DFT results

Calculations on HfO2:Ti with a 3-fold VO beside the dopant (Δμ(O) = −4.5 eV) with r2SCAN (Freysoldt) yield a vertical excitation energy of the first trapped electron to the conduction band edge of 2.87 eV and an E_binding of 0.436 eV.